{"formula": "fluorinated α-Al2O3(0001) with 15.3×10¹⁴ F/cm²", "case": "ligand transfer F* + TiCl4 → Cl* + TiFCl3, which hands Cl to a top Al atom (originally bonded to 3 O and 3 F; already with 2 Cl in place of as many F), 1.37 nm² supercell", "xc": "r2SCAN+rVV10", "remark": "not checked against measurements; a state may be metastable", "reaction energy from the separated reactants to the separated products, in the surface's lowest form found [eV]": 1.22}
{"formula": "tellurobismuthite (dibismuth tritelluride)", "case": "Ge substitutional on Te, 6c site, 3 Bi and 2 Te neighbors at an average distance of 3.36 Å", "xc": "DD-RSH-CAM", "remark": "spin-orbit coupling matters here, and is left out; may be too deep; a charge may not be stable; a less sure level; this method missed its lab check", "charge-state transition level (+4/−1) referenced to the VBM [eV]": 0.19, "charge-state transition level (+4/−1) under the CBM [eV]": 0.51}
{"formula": "a 5-atom Zn cluster on bare RuO2(110)", "case": "unreacted with the surface", "xc": "PBEsol", "remark": "the same calculation in r2SCAN+rVV10 missed its lab check; the slab's magnetism may be an artefact", "ΔE(upright or heaped − flat-lying) [eV]": 0.18}
{"formula": "H-terminated Si(110) (apart from the reaction site)", "case": "band of the bend of SiH bonded to three Si (4 modes per cell) at the reacting site after the step SiHCl3(g) → SiHCl2* + Cl* (at two bonded surface atoms (bare Ge and bare Ge)), 1.3 nm² surface cell", "xc": "r2SCAN+rVV10", "remark": "the product may have lower forms", "ν̃_harm of the band's lowest-wavenumber component [cm^-1]": 607, "highest harmonic frequency in the band [cm^-1]": 645}
{"formula": "β-gallia", "case": "Pd substitutional on Ga, 1×10²⁰ defects per cm³ on octahedral gallium sites, each of charge +1, ignoring scattering by free electrons and holes", "xc": "PBEsol (partly with r2SCAN force constants) + T-matrix and Boltzmann transport", "remark": "the same calculation in r2SCAN missed its lab check on dopants that give free carriers; the defect's scattering is probably a little low", "mean defect-induced phonon scattering rate at 1.5 THz [ns⁻¹]": 0.92, "mean defect-induced phonon scattering rate at 2 THz [ns⁻¹]": 3.6, "mean defect-induced phonon scattering rate at 3 THz [ns⁻¹]": 12, "mean defect-induced phonon scattering rate at 4 THz [ns⁻¹]": 29, "mean defect-induced phonon scattering rate at 6 THz [ns⁻¹]": 42}
{"formula": "MFM capacitor at 0 V (ferroelectric: Pca21 HfO2 (001), both electrodes: Co-terminated CoSi2 (001))", "case": "8 cation planes thick, fluorite-type CoSi2 strained to fit the film, abrupt single-domain model, polarization counted from cubic fluorite, polarized from bottom to top, with one O moved from the film's outermost layer into the electrode at the bottom interface, one per 52 Å², neutral cell, planes counted from the interface that the polarization points away from", "xc": "r2SCAN+rVV10", "remark": "not checked against measurements; the electrode is strained by up to 5.6%", "layer-resolved defect-induced band shift vs. E_F (cation layer 7) [eV]": -0.02, "layer-resolved defect-induced band shift vs. E_F (cation layer 8) [eV]": 0.00}
{"formula": "monoclinic hafnium dioxide", "case": "defect pair of a Ta substitutional on Hf and a H interstitial, charge +1, spin 1/2, about C1 symmetry, nucleus: Hf with 7 O at 2.04 to 2.24 Å, 3.37 Å from the atom with the most spin", "xc": "r2SCAN on HSE06 geometries", "remark": "this charge is never the stable one", "spin density integrated over the atom's Voronoi cell [electrons]": 0.015}
{"formula": "amorphous mixed oxide of indium, gallium and zinc in the atomic proportions 1:3:2", "case": "Zn atom (bonded to 5 O; to 4 O without the defect; 3.53 Å from the defect) at an O vacancy holding one H (charge +1; as H on metal; the missing O was bonded to 2 Ga and 1 Zn; nearest metals Ga at 1.8 Å, Zn at 2.0 Å, Ga at 2.8 Å, Zn at 3.3 Å and Ga at 3.5 Å)", "xc": "r2SCAN", "remark": "not checked against measurements; a learned potential made the glass; includes a lasting rearrangement of the glass; without the cell's charged background, about 0.2 eV higher per unit of positive charge; with the core hole its sign may differ", "initial-state chemical shift of the Zn 1s binding energy from its mean in the defect-free film [eV]": 0.34, "defect-induced initial-state shift in the Zn 1s binding energy of the same atom [eV]": 0.15}